DFT results

| Formula | Theory | Remark | Minimum activation energy over directions, referenced to bulk diffusion [eV] | Lowest grain-boundary diffusion activation energy relative to bulk, including the segregation energy [eV] |
|---|---|---|---|---|
| S diffusion along the Σ13 (320)[001] symmetric tilt grain boundary in fcc Cu | RPBE | the same calculation in r2SCAN missed its lab check; may depend on the cell's width | -0.58 | -1.32 |
| Re diffusion along the Σ9 (221)[1-10] symmetric tilt grain boundary in fcc Ir | GGA-PBEsol | the same calculation in r2SCAN missed its lab check; not relaxed in its magnetic state | -1.82 | -1.96 |